DFT results

When HfZrN2 [P4/mmm] is calculated with DFT (LDA), the bulk modulus is 296 GPa.
When LaLuO2S [P3m1, No. 156] is calculated with SevenNet-l3i5 (machine-learned potential), the bulk modulus is 44 GPa.
We ran PET-MAD-S 1.6 (machine-learned potential) on N2ScY [P3m1, No. 156] and found that its bulk modulus is 164 GPa.
When In2NAs [P-4m2] is calculated with PET-MAD-S 1.6 (machine-learned potential), the bulk modulus is 87 GPa.